{"compound": "CdZn4S5", "space_group": "P3m1, no. 156", "method": "r2SCAN meta-GGA", "shear elastic modulus [GPa]": 29.6, "tensile modulus [GPa]": 78.1, "ν": 0.32, "theoretical density [g cm⁻³]": 4.29, "B [GPa]": 72.7, "universal anisotropy index A^U": 0.28}
{"compound": "TiCo6Ga", "space_group": "P4/mmm, no. 123", "method": "r2SCAN meta-GGA", "K0 [GPa]": 184}
{"compound": "LaPtAg2", "space_group": "Cmcm", "method": "r2SCAN meta-GGA", "shortest Pt–Ag distance [Å]": 2.81, "shortest La–Pt distance [Å]": 2.91}
{"compound": "HfNiB4", "space_group": "Pbam, no. 55", "method": "r2SCAN meta-GGA", "DOS(EF) [per eV per atom]": 0.29}
{"compound": "Sr2Ir4AlGe3", "space_group": "P-4m2, no. 115", "method": "r2SCAN meta-GGA", "mean atoms-in-molecules (AIM) charge on Sr [e]": 1.40, "mean atoms-in-molecules (AIM) charge on Ir [e]": -1.39, "mean atoms-in-molecules (AIM) charge on Al [e]": 1.92, "mean atoms-in-molecules (AIM) charge on Ge [e]": 0.27}
{"compound": "La3(TeO6)(BO3)", "space_group": "P6_3, no. 173", "method": "r2SCAN meta-GGA", "second-order elastic constant C11 [GPa]": 171, "second-order elastic constant C12 [GPa]": 80.0, "second-order elastic constant C13 [GPa]": 85.1, "second-order elastic constant C33 [GPa]": 169, "second-order elastic constant C44 [GPa]": 54.7}
{"compound": "Ce(H2PO2)3·H2O", "space_group": "P-1", "method": "r²SCAN+rVV10", "B/G ratio": 2.55, "speed of longitudinal sound waves [km s⁻¹]": 3.85, "sound velocity vT (shear mode) [km s⁻¹]": 1.96, "average acoustic velocity [km s⁻¹]": 2.19, "Debye temperature [K]": 291, "glass limit of κ_lat [W/mK]": 0.86}
{"compound": "InF4", "space_group": "C2/m", "method": "r²SCAN+rVV10", "Vzz(In) [×10²¹ V/m²]": 4.40, "asymmetry parameter η of the In EFG tensor": 0.28, "magnitude of the In quadrupole coupling constant [MHz]": 82.2, "highest nuclear quadrupole resonance frequency of indium [MHz]": 13.6}